Simulation summary

DFT (PBE) gives 4H-SiC in P63mc (remark: doubtful: it includes the strain energy of another functional's geometry) an E − E(R3m) of 0.26 meV atom⁻¹.
DFT (PBEsol) gives GaAlN2 in P3m1 an E − E(R3m) of -10.61 meV atom⁻¹.